First-principles data

Q: What does r²SCAN+rVV10 give for the reaction [C6H4N3]* + HfCl4 → Cl* + [C6H4N3]HfCl3 at a full inhibitor layer of benzotriazole (bound by benzotriazole + OH* → C6H4N3* + H2O; 2.1 per nm²) on a-SiO<sub>2</sub> slab with 4.1 surface OH per nm² (1.45 nm² cell) (remark: an unconfirmed saddle; one patch of a glass that a learned potential made; the slab has a lower form)?
A: The Bader net atomic charge of the reacting Si at the saddle point is 3.24 e, the Bader net atomic charge of the reacting N at the saddle point is -0.30 e, the Bader net atomic charge of the reacting Hf at the saddle point is 2.51 e and the Bader net atomic charge of the reacting Cl at the saddle point is -0.75 e.

Task: estimate the r²SCAN+rVV10 result for the reaction [C7H5O2]* + HfCl4 → Cl* + [C7H5O2]HfCl3 at a full inhibitor layer of benzoic acid (bound by PhCOOH + NH2* → C7H5O2* + NH3; 4.3 per nm²) on a-Si<sub>3</sub>N<sub>4</sub> with an areal density of 4.3 per nm² for NH<sub>2</sub> and 4.3 per nm² for NH (1.16 nm² cell) (remark: one patch of a glass that a learned potential made; the slab has a lower form).
Answer: Bader net atomic charge of the reacting Si at the saddle point 3.09 e, Bader net atomic charge of the reacting O at the saddle point -1.32 e, Bader net atomic charge of the reacting Hf at the saddle point 2.48 e and Bader net atomic charge of the reacting Cl at the saddle point -0.71 e